Computed values

- BaCaCu2Ga2 in P-3m1: GGA-PBEsol calculated energy gap 0.00 eV
- MgZn₂S₃ in R3m, in the CdZn₂S₃ lattice: HSE calculated energy gap 3.50 eV
- MgTiCuZn in F4̄3m, at 20 gigapascals: WC calculated energy gap 0.00 eV
- CdMg₂O₃ in P3m1: AM05 calculated energy gap 1.10 eV
- SrNiCu₂ in R3m: HSE12s calculated energy gap 0.00 eV
- TaNi₆Ga in P4/mmm: LDA calculated energy gap 0.00 eV
- Ga₃AlBP₅ in R3m: LDA calculated energy gap 0.79 eV
- Nb₃As in Pm3̄n: HSE calculated energy gap 0.00 eV; vs measured: Nb3As (Ti3P type, P42/n): band gap 0 eV (a metal, no gap)
- L12 Fe₃Pt in Pm3̄m, ε_biax = +1.5% in the (111) plane: r²SCAN calculated energy gap 0.00 eV
- LaInTe₂ in R3m, -2% [112̄0] uniaxial strain: r²SCAN calculated energy gap 0.73 eV
- Ti₃Ru in P4/mmm: OFR2 calculated energy gap 0.00 eV
- RbAuH₂ in R3̄m: DSH calculated energy gap 5.70 eV